MgNa4Te2Cl2(100) [I4/mmm], 11.8 Å thick by LDA => calculated bandgap 1.23 eV
TiSiO4 [Cmmm] by MACE-MPA-0 (machine-learned potential) => VRH shear modulus G 153.7 GPa, modulus of elasticity (Hill average) 382.3 GPa
PbZnSe2 [R3m], sheet, 1 layer by MS2 (remark: doubtful: it includes the strain energy of another functional's geometry) => enthalpy of formation -0.36 eV atom⁻¹
CsB3H3 [Fm-3m] by r²SCAN0 => calculated bandgap 6.04 eV
SnGe7Si4 [P3m1] by r2SCAN => calculated electronic gap between occupied and empty levels 0.000 eV
Ge3Sc6Sb6As2Te19 [P31m], middle pair by LDA => defect–defect interaction energy (negative if attractive) 0.029 eV
SnAuCe [P63mc], La-on-Ce substitution, 25% La-doped by PBE => lattice parameter a 4.803 Å, average bond length at the dopant site (14 nearest neighbors) 3.497 Å, relative variation of the volume per atom 1.197 %
Ti2HfGeO8 [P2/m], N-on-O substitution (next to 1 Ge and 2 Ti), 1 out of 16 by PBEsol => calculated electronic gap between occupied and empty levels 0.389 eV
VHfS4 [P2/m] by LDA => magnetic moment per atom 0.13 μB/atom
L12 Pt3Ag(111), 9.1 Å thick by WC => density of states N(E) averaged over approximately E_F ± 0.2 eV 0.857 states/eV per atom
In3GaO6 [R3] by PBEsol => calculated maximum bandgap in the neighbourhood of the Fermi energy 1.106 eV, calculated electronic gap between occupied and empty levels 1.106 eV
Si3N4, (0001) film, t ≈ 7 Å, outermost N atoms replaced with P by PBE => calculated E_g^dir 1.725 eV
AuInSe2 [R3m], (11-20) surface, 8.6 Å film by PBEsol => avg. NN distance r_NN 2.522 Å, separation of the film's two opposite outermost atomic planes 7.608 Å, closest atom–atom distance 2.439 Å
wurtzite CdO [P63mc], (10-10) surface, 12.4 Å film by r2SCAN (remark: doubtful: it includes the strain energy of another functional's geometry) => E_surf 0.97 J m-2; vs experiment: CdO (Fm-3m): mean surface energy = 0.5 J/m² (rough surface enthalpy from heat of dissolution of powder, heat of solution calorimetry)
In7PAs6 [R3], neutral As vacancy (site 2 of 2), calculated in a cell of 28 atoms by r2SCAN => mean radial displacement of the defect's first coordination shell (positive outward) -0.215 Å, displacement d_max of the most displaced host atom 0.715 Å
HfTiN2 [P2/m], neutral Hf vacancy (site 2 of 2), 24-atom cell, from the pure elements by SevenNet-0 (machine-learned potential) => E_form 3.68 eV
CuBaP [P63/mmc] by PBE => enthalpy of formation -0.76 eV atom⁻¹
ordered W0.5Mo0.5SeTe [P3m1], Sb-on-Te substitution (site 2 of 4), 8.33% Sb-doped by rev-vdW-DF2 => lattice parameter a 3.414 Å, c lattice constant 27.05 Å, average bond length at the dopant site (3 nearest neighbors) 2.785 Å, relative variation of the volume per atom -0.670 %
alpha-Ti(0001), 9.2 Å thick by PBEsol => density of states N(E) averaged over approximately E_F ± 0.2 eV 1.667 states/eV per atom
ordered Cd0.25Zn0.75O [P3m1], neutral Zn vacancy (site 1 of 3), calculated in a cell of 32 atoms by PBE => mean radial displacement of the defect's first coordination shell (positive outward) 0.194 Å, displacement d_max of the most displaced host atom 0.218 Å
half-Heusler BiCoZr(110), 4.4 Å thick by PBEsol (remark: doubtful: it includes the strain energy of another functional's geometry) => E_surf 1.53 J m-2
Bi2Ni2TiMg(11-20) [R3m], 8.6 Å thick by PBEsol => electron affinity (EA) 4.09 eV
PbMgSSe [R3m] by PBEsol => incompressibility 63 GPa
Al3ScY2La2O12 [P-4] by PBE => directionally averaged hole effective mass (harmonic mean) 1.088 m_0
quartz-type GaPO4 by LDA => m_e* 0.50 m_0
ordered Ge0.75Si0.25 [P63mc], As-on-Ge substitution (next to 1 Ge and 3 Si), -1.6% biaxial strain in the (0001) plane, 1/24 doping by PBEsol => calculated electronic gap between occupied and empty levels 0.000 eV
ordered Sc0.5Al0.5N [R3m], neutral F interstitial, 28-atom simulation cell, with respect to the elemental phases by SevenNet-0 (machine-learned potential) => E_form -1.93 eV
CoNiAl2 [P21], (001) surface, 13.7 Å film by vdW-DF2 => density of states N(E) averaged over approximately E_F ± 0.2 eV 0.666 states/eV per atom
hcp Ag [P63/mmc], substitutional Si, 1 out of 36 by r2SCAN => density of states N(E) averaged over approximately E_F ± 0.4 eV 0.264 states/eV per atom
HfTe2 [C2/m] by optB88-vdW => average volume per atom 31.8 Å³ per atom
CeAl2 [Fd-3m], neutral Al vacancy, 24-atom cell, Al-rich by PET-OMat-S (machine-learned potential) => E_form 1.73 eV
ordered Ge2.5Si0.5N4 [I-4] by PBEsol => enthalpy of formation -0.31 eV atom⁻¹